Compound; Symmetry; Case; Theory; Remark; Result
Hf4TiN5; I4/mmm; -0.5% biaxial strain in the (001) plane; GGA-PBEsol; -; "electronic DOS in a window of about ±0.2 eV centered on the Fermi energy 0.334 states/eV per atom; strain energy E_s 1.206 meV/atom; mean in-plane stress σ_∥ (positive = tensile) -3.592 GPa"
CsInO2; P63/mmc; at 16 GPa; WC; -; calculated bandgap energy 2.70 eV
Lu2Ge2O5; P-3m1; -; GGA-PBE; -; calculated minimum vertical band gap 1.044 eV
CaMgAsI; Pmm2; -; PET-OMat-S (machine-learned potential); without LO-TO splitting; maximum zone-center phonon frequency (no LO-TO splitting) 322 cm-1